Calculated properties

- C54-TiSi2(111)//Si(001) interface, Se on Si site, impurity sheet density 1.12×10¹⁴ cm⁻²: DFT (r2SCAN) (remark: an idealized interface; this method failed its lab check) ΔE vs. main interface site (Si site, Si interior) 1.94 eV, energy at the substitutional site in the seventh Si atomic layer relative to the main interface site 1.87 eV, energy difference ΔE (substitutional site in the 3rd Si atomic plane minus main interfacial site) 0.51 eV, energy difference ΔE for Si-site substitution in the first Si atomic layer, measured from the main interface site 0.06 eV, ΔE(X_Si, layer 2 of C54-TiSi2), referenced to the main interface site 0.00 eV, energy difference between X_Si in bulk TiSi2 (C54) and the impurity at the main interface site (bulk minus interface) 0.73 eV
- Si in place of Ga or In at the interface of In0.5Ga0.5P on GaAs(001), 1.56×10¹⁴ per cm²: hybrid DFT (HSE06) dopant energy on the Ga sublattice deep inside GaAs, relative to the primary interface site 0.13 eV, energy difference ΔE for Ga-site substitution in the first In0.5Ga0.5P atomic layer, measured from the main interface site 0.13 eV, energy difference ΔE for In-site substitution in the first In0.5Ga0.5P atomic layer, measured from the main interface site 0.00 eV, dopant energy on the In sublattice deep inside In0.5Ga0.5P, relative to the primary interface site -0.11 eV
- bismuth substituted for germanium or silicon at the interface of Si0.75Ge0.25 grown on Si(110), impurity sheet density 1.19×10¹⁴ cm⁻²: hybrid DFT (HSE06) (remark: the alloy is an ordered stand-in) ΔE vs. main interface site (Si site, Si interior) 0.02 eV, energy difference ΔE for Si-site substitution in the first Si atomic layer, measured from the main interface site 0.01 eV, energy change on moving the impurity from the main interface site to the Ge site in the second atomic layer of Si0.75Ge0.25 0.00 eV, dopant energy on the Ge sublattice deep inside Si0.75Ge0.25, relative to the primary interface site 0.01 eV
- interstitial H at the NiGe(010)/Ge(001) interface, impurity sheet density 1.55×10¹⁴ cm⁻²: hybrid DFT (HSE06) (remark: another sort of site lies lower; an idealized interface; the same calculation in r2SCAN failed its lab check) energy of an interstitial in Ge away from the interface, relative to the main interface site 1.39 eV, energy difference ΔE for Ge-site substitution in the first NiGe atomic layer, measured from the main interface site -0.29 eV, ΔE (main interface site → interfacial interstitial site) 0.00 eV, relative energy of an interstitial in the bulk of NiGe (main interface site as zero) 0.46 eV
- C-doped TiSi(010)/Si(110) interface (C on Si site), impurity sheet density 1.59×10¹⁴ cm⁻²: DFT (r2SCAN) (remark: another sort of site lies lower; the contact is strongly strained; an idealized interface; this method failed its lab check) ΔE vs. main interface site (Si site, Si interior) 0.90 eV, energy on the substitutional site in the fifth atomic layer of Si relative to the main interface site 0.88 eV, energy difference ΔE (substitutional site in the 3rd Si atomic plane minus main interfacial site) 0.67 eV, energy change on moving the impurity from the main interface site to a substitutional site in the second atomic layer of Si 0.53 eV, energy difference ΔE for Si-site substitution in the first Si atomic layer, measured from the main interface site 0.66 eV, energy difference ΔE for Si-site substitution in the first TiSi atomic layer, measured from the main interface site 0.33 eV
- B in place of Si at the interface of NiSi2(111) on Si(111), type B, 1.95×10¹⁴ per cm²: hybrid DFT (HSE06) (remark: a lone dopant may differ; an idealized interface; the same calculation in r2SCAN failed its lab check) ΔE vs. main interface site (Si site, Si interior) 0.32 eV, energy difference ΔE (substitutional site in the 3rd Si atomic plane minus main interfacial site) 0.21 eV, energy change on moving the impurity from the main interface site to a substitutional site in the second atomic layer of Si 0.05 eV, energy difference ΔE for Si-site substitution in the first Si atomic layer, measured from the main interface site 0.00 eV, dopant energy on the Si sublattice deep inside NiSi2, relative to the primary interface site 0.51 eV
- In-doped WSi2(110)/Si(111) interface (In on Si site), impurity sheet density 1.95×10¹⁴ cm⁻²: DFT (r2SCAN) (remark: the contact is strongly strained; an idealized interface; this method failed its lab check) ΔE vs. main interface site (Si site, Si interior) 0.99 eV, energy at the substitutional site in the sixth Si atomic layer relative to the main interface site 0.95 eV, energy difference ΔE (substitutional site in the 3rd Si atomic plane minus main interfacial site) 0.76 eV, energy change on moving the impurity from the main interface site to a substitutional site in the second atomic layer of Si 0.00 eV, energy difference ΔE for Si-site substitution in the first Si atomic layer, measured from the main interface site 0.17 eV, dopant energy on the Si sublattice deep inside WSi2, relative to the primary interface site 2.46 eV
- Te in place of Si at the interface of PtSi(110) on Si(111), 1.3×10¹⁴ per cm²: DFT (r2SCAN) (remark: an idealized interface; this method failed its lab check) ΔE vs. main interface site (Si site, Si interior) 2.06 eV, energy at the substitutional site in the sixth Si atomic layer relative to the main interface site 1.97 eV, energy difference ΔE (substitutional site in the 3rd Si atomic plane minus main interfacial site) 1.70 eV, energy difference ΔE for Si-site substitution in the first Si atomic layer, measured from the main interface site 0.81 eV, energy difference ΔE for Si-site substitution in the first PtSi atomic layer, measured from the main interface site 0.00 eV, dopant energy on the Si sublattice deep inside PtSi, relative to the primary interface site 2.40 eV
- F interstitial at the interface between Si0.5Ge0.5 and the Si(111) substrate, impurity sheet density 1.95×10¹⁴ cm⁻²: hybrid DFT (HSE06) (remark: the alloy is an ordered stand-in) energy of an interstitial in Si away from the interface, relative to the main interface site 0.03 eV, ΔE (main interface site → interfacial interstitial site) 0.00 eV, relative energy of an interstitial in the bulk of Si0.5Ge0.5 (main interface site as zero) 0.01 eV
- Ge in place of Si at the interface of WSi2(110) on Si(001), 1.12×10¹⁴ per cm²: hybrid DFT (HSE06) (remark: an idealized interface; the same calculation in r2SCAN failed its lab check) ΔE vs. main interface site (Si site, Si interior) 0.12 eV, energy difference ΔE (substitutional site in the 3rd Si atomic plane minus main interfacial site) 0.09 eV, energy difference ΔE for Si-site substitution in the first Si atomic layer, measured from the main interface site 0.00 eV, dopant energy on the Si sublattice deep inside WSi2, relative to the primary interface site 0.83 eV
- H as an interstitial at the interface of SiO2 on Si(001), model with a dimer, 1.69×10¹⁴ per cm²: DFT (r2SCAN) (remark: energies inside the oxide are probably several eV too high; an idealized interface; this method failed its lab check) energy of an interstitial in Si away from the interface, relative to the main interface site 0.79 eV, ΔE (main interface site → interfacial interstitial site) 0.00 eV, ΔE(X_O, interface) vs. main interface site 0.00 eV, dopant energy on the O sublattice deep inside SiO2, relative to the primary interface site 1.29 eV, relative energy of an interstitial in the bulk of SiO2 (main interface site as zero) 1.38 eV
- NiSi2(110)/Si(110) interface with C substituted for Si, impurity sheet density 1.59×10¹⁴ cm⁻²: DFT (r2SCAN) (remark: another sort of site lies lower; an idealized interface; this method failed its lab check) relative energy of an interstitial in the bulk of NiSi2 (main interface site as zero) 2.07 eV, dopant energy on the Si sublattice deep inside NiSi2, relative to the primary interface site 2.79 eV
- As_(Ge,Si) at the C49-TiSi2(010)/Si0.5Ge0.5(001) interface, impurity sheet density 1.62×10¹⁴ cm⁻²: hybrid DFT (HSE06) (remark: an idealized interface; the same calculation in r2SCAN failed its lab check) dopant energy on the Ge sublattice deep inside Si0.5Ge0.5, relative to the primary interface site 1.57 eV, energy difference (Si site in the 3rd atomic plane of Si0.5Ge0.5 minus main interface site) 1.04 eV, substitutional site energy on the Si site in the first atomic layer of C49-TiSi2, relative to the main interface site 0.00 eV, −E_seg for a dopant on the Si site in bulk C49-TiSi2, with E_seg = E(main interface site) − E(bulk) 1.36 eV
- GaP on Si(001) with Tl incorporated on Si sites at the interface, impurity sheet density 1.69×10¹⁴ cm⁻²: DFT (r2SCAN) ΔE vs. main interface site (Si site, Si interior) 0.61 eV, energy at the substitutional site in the seventh Si atomic layer relative to the main interface site 0.61 eV, energy difference ΔE (substitutional site in the 3rd Si atomic plane minus main interfacial site) 0.62 eV, energy change on moving the impurity from the main interface site to a substitutional site in the second atomic layer of Si 0.51 eV, energy difference ΔE for Si-site substitution in the first Si atomic layer, measured from the main interface site 0.00 eV
- Pt(311) contact on GaN(10-10) with Ga replaced by Al at the interface, impurity sheet density 2.02×10¹⁴ cm⁻²: DFT (r2SCAN) (remark: an idealized interface; this method failed its lab check on Si and Ge) dopant energy on the Ga sublattice deep inside GaN, relative to the primary interface site 0.07 eV, substitutional impurity energy on the gallium site in the sixth atomic plane of GaN, referenced to the principal interface site 0.06 eV, energy difference (Ga site in the 3rd atomic plane of GaN minus main interface site) 0.05 eV, energy change on moving the impurity from the main interface site to the Ga site in the second atomic layer of GaN 0.00 eV, energy difference ΔE for Ga-site substitution in the first GaN atomic layer, measured from the main interface site 0.30 eV
- O in an interfacial interstitial site of the Si-on-Si0.75Ge0.25(001) heterostructure, impurity sheet density 1.66×10¹⁴ cm⁻²: DFT (r2SCAN) (remark: the alloy is an ordered stand-in; a nearly equal site gives another shift) relative energy of an interstitial in the bulk of Si0.75Ge0.25 (main interface site as zero) -0.02 eV, ΔE (main interface site → interfacial interstitial site) 0.00 eV, energy of an interstitial in Si away from the interface, relative to the main interface site 0.03 eV
- GeO2 on Ge(111) with As incorporated on Ge sites at the interface, impurity sheet density 1.79×10¹⁴ cm⁻²: DFT (r2SCAN) (remark: a nearly equal site gives another shift; energies inside the oxide are probably several eV too high; an idealized interface; this method failed its lab check) ΔE vs. main interface site (Ge site, Ge interior) 0.11 eV, energy at the substitutional site in the sixth Ge atomic layer relative to the main interface site 0.15 eV, energy difference ΔE (substitutional site in the 3rd Ge atomic plane minus main interfacial site) 0.09 eV, energy change on moving the impurity from the main interface site to a substitutional site in the second atomic layer of Ge 0.00 eV, energy difference ΔE for Ge-site substitution in the first Ge atomic layer, measured from the main interface site 0.66 eV, ΔE(X_O, interface) vs. main interface site -0.04 eV
- Cu as an interstitial at the interface of Al0.5Ga0.5As on GaAs(001), 1.56×10¹⁴ per cm²: DFT (r2SCAN) relative energy of an interstitial in the bulk of GaAs (main interface site as zero) 0.23 eV, ΔE (main interface site → interfacial interstitial site) 0.00 eV, relative energy of an interstitial in the bulk of Al0.5Ga0.5As (main interface site as zero) -0.01 eV
- Ga-for-Si substitution at the C49-TiSi2(021)//Si(110) interface, impurity sheet density 1.19×10¹⁴ cm⁻²: DFT (r2SCAN) (remark: the contact is strongly strained; an idealized interface; this method failed its lab check) ΔE vs. main interface site (Si site, Si interior) 0.98 eV, energy on the substitutional site in the fifth atomic layer of Si relative to the main interface site 0.85 eV, energy difference ΔE (substitutional site in the 3rd Si atomic plane minus main interfacial site) 0.65 eV, energy difference ΔE for Si-site substitution in the first Si atomic layer, measured from the main interface site 0.00 eV, −E_seg for a dopant on the Si site in bulk C49-TiSi2, with E_seg = E(main interface site) − E(bulk) 0.24 eV
- Al_(Ge,Si) at the C49-TiSi2(010)/Si0.5Ge0.5(001) interface, impurity sheet density 1.62×10¹⁴ cm⁻²: DFT (r2SCAN) (remark: a nearly equal site gives another shift; an idealized interface; this method failed its lab check) dopant energy on the Ge sublattice deep inside Si0.5Ge0.5, relative to the primary interface site 0.94 eV, dopant energy on the Si sublattice deep inside Si0.5Ge0.5, relative to the primary interface site 0.90 eV, substitutional impurity energy on the silicon site in the sixth atomic plane of Si0.5Ge0.5, referenced to the principal interface site 0.81 eV, energy difference (Si site in the 3rd atomic plane of Si0.5Ge0.5 minus main interface site) 0.49 eV, energy difference ΔE for Si-site substitution in the first Si0.5Ge0.5 atomic layer, measured from the main interface site 0.02 eV, energy difference ΔE for Ge-site substitution in the first Si0.5Ge0.5 atomic layer, measured from the main interface site 0.00 eV
- Na as an interstitial at the interface of SiO2 on Si(001), graded model, 1.69×10¹⁴ per cm²: hybrid DFT (HSE06) (remark: energies inside the insulator are largely the cost of charging the slab; a lone dopant may differ; an idealized interface; this method failed its lab check) energy of an interstitial in Si away from the interface, relative to the main interface site 2.60 eV, ΔE (main interface site → interfacial interstitial site) 0.00 eV
- Tl_Ge or Tl_Si at the Si0.5Ge0.5/Ge(001) heterointerface, impurity sheet density 1.55×10¹⁴ cm⁻²: hybrid DFT (HSE06) (remark: the alloy is an ordered stand-in) ΔE vs. main interface site (Ge site, Ge interior) -0.01 eV, energy difference ΔE (substitutional site in the 3rd Ge atomic plane minus main interfacial site) 0.00 eV, energy change on moving the impurity from the main interface site to a substitutional site in the second atomic layer of Ge 0.01 eV, dopant energy on the Si sublattice deep inside Si0.5Ge0.5, relative to the primary interface site 0.21 eV
- interstitial H at the WSi2(110)/Si(111) interface, impurity sheet density 1.95×10¹⁴ cm⁻²: hybrid DFT (HSE06) (remark: another sort of site lies lower; a nearly equal site gives another shift; the contact is strongly strained; a lone dopant may differ; an idealized interface; the same calculation in r2SCAN failed its lab check) energy of an interstitial in Si away from the interface, relative to the main interface site 1.29 eV, energy change on moving the impurity from the main interface site to a substitutional site in the second atomic layer of Si -0.90 eV, ΔE (main interface site → interfacial interstitial site) 0.00 eV, relative energy of an interstitial in the bulk of WSi2 (main interface site as zero) 1.19 eV
- Zn incorporated on the Ga sublattice at the InAs-on-GaSb(001) interface, impurity sheet density 1.33×10¹⁴ cm⁻²: hybrid DFT (HSE06) dopant energy on the Ga sublattice deep inside GaSb, relative to the primary interface site 0.04 eV, energy on the Ga site in the fourth atomic layer of GaSb relative to the main interface site 0.03 eV, energy change on moving the impurity from the main interface site to the Ga site in the second atomic layer of GaSb 0.00 eV
- Pt_Mo substitutional defect at the interface between MoSi2(110) and Si(001), impurity sheet density 1.12×10¹⁴ cm⁻²: hybrid DFT (HSE06) (remark: another sort of site lies lower; an idealized interface; the same calculation in r2SCAN failed its lab check) energy difference ΔE for Si-site substitution in the first Si atomic layer, measured from the main interface site -0.53 eV, energy change on moving the impurity from the main interface site to the Mo site in the second atomic layer of MoSi2 0.00 eV, dopant energy on the Mo sublattice deep inside MoSi2, relative to the primary interface site 2.00 eV
- As-doped WSi2(110)/Si(111) interface (As on Si site), impurity sheet density 1.95×10¹⁴ cm⁻²: DFT (r2SCAN) (remark: the contact is strongly strained; an idealized interface; this method failed its lab check) ΔE vs. main interface site (Si site, Si interior) 0.59 eV, energy at the substitutional site in the sixth Si atomic layer relative to the main interface site 0.55 eV, energy difference ΔE (substitutional site in the 3rd Si atomic plane minus main interfacial site) 0.46 eV, energy change on moving the impurity from the main interface site to a substitutional site in the second atomic layer of Si 0.00 eV, energy difference ΔE for Si-site substitution in the first Si atomic layer, measured from the main interface site 0.26 eV, dopant energy on the Si sublattice deep inside WSi2, relative to the primary interface site 1.51 eV
- Y in place of Ni at the interface of NiSi0.5Ge0.5(10-1) on Si0.5Ge0.5(111), 1.88×10¹⁴ per cm²: DFT (r2SCAN) (remark: another sort of site lies lower; a lone dopant may differ; an idealized interface; this method failed its lab check) dopant energy on the Si sublattice deep inside Si0.5Ge0.5, relative to the primary interface site 2.87 eV, ΔE (main interface site → interfacial interstitial site) -0.13 eV, energy difference ΔE for Ge-site substitution in the first NiSi0.5Ge0.5 atomic layer, measured from the main interface site -0.08 eV, energy change on moving the impurity from the main interface site to the Ni site in the second atomic layer of NiSi0.5Ge0.5 0.00 eV, dopant energy on the Ni sublattice deep inside NiSi0.5Ge0.5, relative to the primary interface site 2.05 eV, dopant energy on the Ge sublattice deep inside NiSi0.5Ge0.5, relative to the primary interface site 1.12 eV
- CoSi(001)/Si(001) interface with As substituted for Si, impurity sheet density 1.35×10¹⁴ cm⁻²: DFT (r2SCAN) (remark: a nearly equal site gives another shift; the contact is strongly strained; an idealized interface; this method failed its lab check) ΔE vs. main interface site (Si site, Si interior) 0.80 eV, energy at the substitutional site in the sixth Si atomic layer relative to the main interface site 0.62 eV, energy difference ΔE (substitutional site in the 3rd Si atomic plane minus main interfacial site) 0.23 eV, energy change on moving the impurity from the main interface site to a substitutional site in the second atomic layer of Si 0.02 eV, energy difference ΔE for Si-site substitution in the first Si atomic layer, measured from the main interface site 0.00 eV, dopant energy on the Si sublattice deep inside CoSi, relative to the primary interface site 2.02 eV
- Ge-doped type-B CoSi2/Si(111) interface (Ge on Si site), impurity sheet density 1.95×10¹⁴ cm⁻²: hybrid DFT (HSE06) (remark: the contact is strongly strained; an idealized interface; the same calculation in r2SCAN failed its lab check) ΔE vs. main interface site (Si site, Si interior) 0.05 eV, energy difference ΔE (substitutional site in the 3rd Si atomic plane minus main interfacial site) 0.05 eV, energy change on moving the impurity from the main interface site to a substitutional site in the second atomic layer of Si 0.00 eV, dopant energy on the Si sublattice deep inside CoSi2, relative to the primary interface site 0.61 eV
- Sn in place of Ge or Si at the interface of Si0.75Ge0.25 on Si(110), 1.19×10¹⁴ per cm²: DFT (r2SCAN) (remark: the alloy is an ordered stand-in) dopant energy on the Ge sublattice deep inside Si0.75Ge0.25, relative to the primary interface site 0.05 eV, dopant energy on the Si sublattice deep inside Si0.75Ge0.25, relative to the primary interface site 0.02 eV
- H in an interfacial interstitial site of the Si-on-Si0.75Ge0.25(001) heterostructure, impurity sheet density 1.66×10¹⁴ cm⁻²: DFT (r2SCAN) (remark: the alloy is an ordered stand-in) relative energy of an interstitial in the bulk of Si0.75Ge0.25 (main interface site as zero) 0.05 eV, ΔE (main interface site → interfacial interstitial site) 0.00 eV, energy of an interstitial in Si away from the interface, relative to the main interface site 0.00 eV
- Sc-for-Ga or Sc-for-In substitution at the heterointerface of In0.5Ga0.5As on (001)-oriented InP, impurity sheet density 1.43×10¹⁴ cm⁻²: hybrid DFT (HSE06) dopant energy on the In sublattice deep inside InP, relative to the primary interface site 0.01 eV, energy difference (In site in the 3rd atomic plane of InP minus main interface site) 0.00 eV, dopant energy on the Ga sublattice deep inside In0.5Ga0.5As, relative to the primary interface site 0.22 eV